Formula  Case  Theory  Remark  Result
gaseous ZrS  name: zirconium monosulfide  CCSD(T)//ωB97X-D3(BJ)  not checked against measurements; a ground state's spin is unsure  adiabatic ionization energy 6.94 eV; vertical electron affinity 1.41 eV; adiabatic electron affinity 1.52 eV
gaseous AsH(OiPr)  name: hydrido(isopropoxo)arsenic  ωB97M-V//ωB97X-D3(BJ)  not checked against measurements  adiabatic ionization energy 7.66 eV
gaseous Zn(OPh)  name: (phenoxo)zinc  ωB97M-V//ωB97X-D3(BJ)  not checked against measurements; a ground state's spin is unsure  adiabatic ionization energy 7.51 eV
gaseous GaF2Br  name: bromodifluorogallium  B2GP-PLYP-D3(BJ)//ωB97X-D3(BJ)  not checked against measurements  adiabatic ionization energy 11.33 eV; vertical electron affinity 0.62 eV; adiabatic electron affinity 1.86 eV; anion vertical detachment energy 3.16 eV
gaseous BH2(NEtMe)  name: (ethylmethylamino)borane  B2GP-PLYP-D3(BJ)//ωB97X-D3(BJ)  not checked against measurements  adiabatic ionization energy 9.01 eV
gaseous AlH(nPr)  name: hydrido(propyl)aluminium  B2GP-PLYP-D3(BJ)//ωB97X-D3(BJ)  -  adiabatic ionization energy 6.24 eV
gaseous GeBr2  name: dibromogermylene  CCSD(T)//ωB97X-D3(BJ)  not checked against measurements  adiabatic ionization energy 9.66 eV; vertical electron affinity 1.39 eV; adiabatic electron affinity 1.64 eV; anion vertical detachment energy 1.82 eV
gaseous Si(GeH3)Cl2  name: dichloro(germyl)silicon  ωB97M-V//ωB97X-D3(BJ)  not checked against measurements  adiabatic ionization energy 7.12 eV
gaseous α-terpinene  name: 1-isopropyl-4-methyl-1,3-cyclohexadiene  r2SCAN-D4//ωB97X-D3(BJ)  -  adiabatic ionization energy 7.02 eV
gaseous CF3CHF  name: 1,2,2,2-tetrafluoroethyl radical  ωB97M-V//ωB97X-D3(BJ)  -  adiabatic ionization energy 9.54 eV; adiabatic electron affinity 1.51 eV
gaseous CHI3  name: triiodomethane  PBE0-D3(BJ)//ωB97X-D3(BJ)  not checked against measurements  adiabatic ionization energy (the cation is rearranged) 8.90 eV; vertical electron affinity 1.07 eV; adiabatic electron affinity 1.64 eV; anion vertical detachment energy 2.52 eV
gaseous RuBr2  name: ruthenium dibromide  PBE0-D3(BJ)//ωB97X-D3(BJ)  not checked against measurements; a ground state's spin is unsure  adiabatic ionization energy 9.25 eV